First-principles data

a-AlSiPLiO<sub>x</sub> (Al:Si:P:Li = 47:29:15:9) by r2SCAN (remark: a learned potential made the glass) → static relative permittivity 6.267
amorphous Ge21P9Se70 by r2SCAN (remark: a learned potential made the glass) → static relative permittivity 7.797
a-Zr-Sc-Hf-O-N (cation ratio Zr:Sc:Hf = 49:32:19, N/(N+O) = 0.09) by r2SCAN (remark: a learned potential made the glass) → static relative permittivity 23.920
a-GeTeSe (atomic ratio Ge:Te:Se = 50:20:30) by r2SCAN (remark: a learned potential made the glass) → static relative permittivity 25.569
a-YHfScO<sub>x</sub> (Y:Hf:Sc = 47:32:21) by r2SCAN (remark: a learned potential made the glass) → static relative permittivity 18.735
amorphous Si78K22 oxide by r2SCAN (remark: a learned potential made the glass) → static relative permittivity 5.099
amorphous Si57C28N15 at 2.334 g/cm³ by r2SCAN (remark: a learned potential made the glass) → static relative permittivity 13.308
amorphous Zn57Zr27W10Ga6 oxide by r2SCAN (remark: a learned potential made the glass) → static relative permittivity 17.533
amorphous tantalum niobium oxide (Ta<sub>0.8</sub>Nb<sub>0.2</sub>O<sub>2.5</sub>) by r2SCAN (remark: a learned potential made the glass) → static relative permittivity 20.423
a-AlYZrBaO<sub>x</sub> (Al:Y:Zr:Ba = 50:24:18:8) by r2SCAN (remark: a learned potential made the glass) → static relative permittivity 13.304
amorphous Zr87Ti13 oxide by r2SCAN (remark: a learned potential made the glass) → static relative permittivity 25.366
amorphous indium zinc gallium oxide (In<sub>0.38</sub>Zn<sub>0.36</sub>Ga<sub>0.26</sub>O<sub>1.32</sub>) by r2SCAN (remark: a learned potential made the glass) → static relative permittivity 13.883
a-SiPAlGeO<sub>x</sub> (Si:P:Al:Ge = 70:20:5:5) by r2SCAN (remark: a learned potential made the glass) → static relative permittivity 4.234
amorphous Sn40Zn29Al18Ga13 oxide by r2SCAN (remark: a learned potential made the glass) → static relative permittivity 13.397
a-Si<sub>3</sub>H (1.947 g/cc) by r2SCAN (remark: a learned potential made the glass) → static relative permittivity 10.764
a-HfBaO<sub>x</sub> (Hf:Ba = 90:10) by r2SCAN (remark: a learned potential made the glass) → static relative permittivity 16.744
a-Ga–Sb–Te–Se (24 at.% Ga, 40 at.% Sb, 26 at.% Te and 10 at.% Se) by r2SCAN (remark: a learned potential made the glass) → static relative permittivity 25.879
a-Al-Si-O-N (cation ratio Al:Si = 78:22, N/(N+O) = 0.2) by r2SCAN (remark: a learned potential made the glass) → static relative permittivity 8.356
a-SiAlHfO<sub>x</sub> (Si:Al:Hf = 40:33:27) by r2SCAN (remark: a learned potential made the glass) → static relative permittivity 7.720
amorphous In41Sn35Ga24 oxide by r2SCAN (remark: a learned potential made the glass) → static relative permittivity 14.687
a-ZrTiLaO<sub>x</sub> (Zr:Ti:La = 51:28:21) by r2SCAN (remark: a learned potential made the glass) → static relative permittivity 26.464
a-SnGaO<sub>x</sub> (Sn:Ga = 71:29) by r2SCAN (remark: a learned potential made the glass) → static relative permittivity 13.446
a-Ge–Te–Se (31 at.% Ge, 6 at.% Te and 63 at.% Se) by r2SCAN (remark: a learned potential made the glass) → static relative permittivity 9.439
a-HfZrTiAlO<sub>x</sub> (Hf:Zr:Ti:Al = 53:27:15:5) by r2SCAN (remark: a learned potential made the glass) → static relative permittivity 21.957
a-Ge–Si–Te (10 at.% Ge, 28 at.% Si and 62 at.% Te) by r2SCAN (remark: a learned potential made the glass) → static relative permittivity 13.113
amorphous silicon germanium zirconium oxide (Ge/(Si+Ge+Zr) = 0.3, Zr/(Si+Ge+Zr) = 0.12) by r2SCAN (remark: a learned potential made the glass) → static relative permittivity 5.241
amorphous As15Ge14Se66Te5 by r2SCAN (remark: a learned potential made the glass) → static relative permittivity 8.912
a-HfZrTiAlO<sub>x</sub> (Hf:Zr:Ti:Al = 55:20:15:10) by r2SCAN (remark: a learned potential made the glass) → static relative permittivity 18.814
amorphous Ta61Al22Si17 oxide by r2SCAN (remark: a learned potential made the glass) → static relative permittivity 11.740
a-AlMgTiO<sub>x</sub> (Al:Mg:Ti = 70:20:10) by r2SCAN (remark: a learned potential made the glass) → static relative permittivity 9.373
a-Si-Zr-O-N (cation ratio Si:Zr = 88:12, N/(N+O) = 0.78) by r2SCAN (remark: a learned potential made the glass) → static relative permittivity 10.459
a-Ge–As–Se (26 at.% Ge, 34 at.% As and 40 at.% Se) by r2SCAN (remark: a learned potential made the glass) → static relative permittivity 11.903